compound; case; functional; remark; log10 of the Eyring rate per bond in s⁻¹ (80 °C, 1 mol/L of preassociated etchant)
aqueous peracetic acid–HF oxidation of the Si–Si bond of SiHF2–SiH3 as a molecular model of silicon; 3 additional explicit water molecules, 1 M preassociated etchant, stepwise oxidation; LC-ωPBE-D3(BJ)/SMD//B3LYP-D4; "this method missed its lab check; the change with temperature is unreliable"; 0.9